r2SCAN meta-GGA run on barium metavanadate (BaV2O6) in C222, no. 21 finished: ρ = 3.92 g/cm^3, energy above the lowest-energy combination of other phases = -14 meV per atom, crystal binding energy relative to isolated atoms = 6.00 eV per atom
r²SCAN+rVV10 run on LiSc2O3 in Cmmm, no. 65 finished: net magnetization = 0.0 μB/atom
r2SCAN meta-GGA run on HP-LaPdSn (20-21) finished: specific surface energy = 1.0 J/m²
r2SCAN meta-GGA run on Mg6HfS8 in Fm-3m finished: formation energy = -1.7 eV per atom
r2SCAN meta-GGA run on LiTaO2 in P63/mmc, no. 194 (remark: no self-trapped carrier was found) finished: self-trapping energy of the electron polaron = 0.00 eV
r²SCAN+rVV10 run on La3Nd2Sn4 (100) in P21/c, no. 14 finished: WF = 4.3 eV
r²SCAN+rVV10, against HSE06's band edges run on ordered Mg0.5Zn0.5Se in Pmn21, no. 31, germanium atom occupying a selenium lattice site (Ge_Se) finished: donor ionization energy = 1.98 eV, acceptor ionization energy = 1.44 eV, deepest defect level measured from the nearest band edge = 1.44 eV
HSE06 hybrid DFT run on La9Al5Se21 in R3 finished: calculated energy band gap = 2.7 eV